Simulation summary

Formula & Space group & Theory & Average atomic basin volume of sodium from Bader analysis [Å³] & Average atomic basin volume of silicon from Bader analysis [Å³] & Average atomic basin volume of hydrogen from Bader analysis [Å³] \\
\hline
NaSiH3 & Pnma & DFT-r2SCAN & 9.9 & 18.3 & 11.8 \\